4H-SiC, defect pair of C-site O and the O interstitial (O$_{\mathrm{C}}$–O$_{\mathrm{i}}$), 4H polytype, charge +1, spin 1/2, on the hexagonal site of C, about Cs symmetry, nucleus: C with 4 Si at 1.87 to 1.89 Å, 1.89 Å from the atom with the most spin | r²SCAN on HSE06 geometries (remark: this charge is never the stable one; in a test radical the isotropic part was over 25% off the all-electron value) | carbon-13 contact hyperfine coupling 40.9 MHz | ¹³C anisotropic hyperfine parameter b (A∥ = a + 2b) 5.62 MHz
cubic diamond (C), F substitutional (F$_{\mathrm{C}}$), charge +2, spin 1/2, about C3v symmetry, nucleus: C with 1 F at 1.46 Å and 3 C at 1.51 Å, 2.93 Å from the atom with the most spin | HSE | carbon-13 contact hyperfine coupling 7.80 MHz | ¹³C anisotropic hyperfine parameter b (A∥ = a + 2b) 5.58 MHz | spin density integrated over the atom's Voronoi cell 0.042 electrons | s-projected spin magnetization within the atom's PAW sphere 0.002 electrons | l = 1 component of the spin population in the atom's PAW sphere 0.028 electrons